GaN (space group P6$_3$mc, No. 186), N-site As at an a-type TED, Burgers vector 1/3⟨11-20⟩, line along [0001], glide plane (1-100), core structure: 5/7 ring, one defect per 10.4 Å of line
functional: r²SCAN
nearest-neighbour distance of As in the bulk, charge state 0: 2.26 Å
Löwdin partial charge of As in the bulk for the 0 charge state: -0.21 e
relaxation volume in the bulk, charge state 0: 17.1 Å³

SiC (space group P63mc), As on Si's site at the C core of the basal 90° Shockley partial, 4H polytype, Burgers vector 1/3⟨1-100⟩, line along ⟨11-20⟩, glide plane (0001), core structure: glide set, with the double-period reconstruction, one defect per 12.3 Å of line
functional: r²SCAN
nearest-neighbour distance of As in the bulk, charge state +1: 1.92 Å
Löwdin partial charge of As in the bulk for the +1 charge state: 1.20 e

C (space group Fd$\bar{3}$m, No. 227), As_C at a Lomer edge dislocation, Burgers vector 1/2⟨110⟩, line along ⟨110⟩, glide plane (001), core structure: 5/7 ring, one defect per 10.1 Å of line
functional: r²SCAN
remark: the crystal between the cell's cores is strongly sheared
nearest-neighbour distance of As in the bulk, charge state +1: 1.76 Å
Löwdin partial charge of As in the bulk for the +1 charge state: 1.35 e

AlAs (space group F$\bar{4}$3m, No. 216), As substituting for Al at the (110) antiphase boundary, after a lateral shift from the ideal structure, charge state 0
functional: r²SCAN
distance between arsenic and its closest atom, for As on the site nearest the fault plane: 2.445 Å
nearest-neighbor distance of As far from the fault: 2.601 Å
relaxation volume far from the fault: 9.1 Å³